Simulation summary

InGa₂As₃ (C222₁, no. 20) was studied in PBEsol, where its volume equals 24.4 Å³/atom.
Within r²SCAN, V₄Cr₂N₃ (C2, no. 5) is found to have a volume of 10.0 Å³/atom.